We ran DFT (r2SCAN) on Ti₅CO₂N₂ (R3̄m, #166) and found that its L* is 87, its a* coordinate in CIELAB color space is -1, its b* (CIELAB color) is 19 and its CIE 1976 a,b chroma is 19. When La₂Pd₃CuGa₄ (P4̄m2, #115) is calculated with DFT (r2SCAN), the L* is 82, the a* coordinate in CIELAB color space is 1, the b* (CIELAB color) is 12 and the CIE 1976 a,b chroma is 12. We ran DFT (r2SCAN) on Y₃MgN (Cmmm, #65) and found that its L* is 75, its a* coordinate in CIELAB color space is -3, its b* (CIELAB color) is 1 and its CIE 1976 a,b chroma is 4. When BaAl₁₁ (I4₁/amd, #141) is calculated with DFT (r2SCAN), the L* is 93, the a* coordinate in CIELAB color space is 1, the b* (CIELAB color) is 1 and the CIE 1976 a,b chroma is 1. We ran DFT (r2SCAN) on La₂CuSiN (P2₁/m, #11) and found that its L* is 65, its a* coordinate in CIELAB color space is 4, its b* (CIELAB color) is -2 and its CIE 1976 a,b chroma is 4. We ran DFT (r2SCAN) on BaAu₂Zn₂ (P4/nmm, #129) and found that its L* is 82, its a* coordinate in CIELAB color space is 3, its b* (CIELAB color) is -6 and its CIE 1976 a,b chroma is 7. We ran DFT (r2SCAN) on LaPt₂Zn (Pmmn, #59) and found that its L* is 80, its a* coordinate in CIELAB color space is -1, its b* (CIELAB color) is 7 and its CIE 1976 a,b chroma is 7. We ran DFT (r2SCAN) on LaAgZn (C2/m, #12) and found that its L* is 84, its a* coordinate in CIELAB color space is 0.00, its b* (CIELAB color) is 10 and its CIE 1976 a,b chroma is 10.